Simulation summary

| compound | symmetry | functional | result |
|---|---|---|---|
| Sr<sub>2</sub>FeNbO<sub>6</sub> | P2<sub>1</sub>/c, No. 14 | r2SCAN+U | electron m* (∥ b) 1.6 m₀; effective mass of electrons at an angle of 18° to the normal of the (100) plane 2.5 m₀; effective electron mass at 18° to the c direction 12 m₀ |
| calcite-type CoCO<sub>3</sub> | - | r2SCAN+U | m<sub>e</sub>* (∥ ab) 2.9 m₀; m<sub>e</sub>* along c 4.2 m₀ |
| SrMnGe<sub>2</sub>S<sub>6</sub> | C2/c, No. 15 | r2SCAN+rVV10 | effective electron mass at 12° to the c direction 2.6 m₀; electron m* (∥ b) 2.8 m₀; effective mass of electrons at an angle of 12° to the normal of the (100) plane 5.9 m₀ |
| petedunnite (CaZnSi<sub>2</sub>O<sub>6</sub>) | - | r²SCAN | effective electron mass at 6° to the a direction 0.41 m₀; electron m* (∥ b) 0.43 m₀; electron effective mass along a direction 6° from the reciprocal axis c* 0.44 m₀ |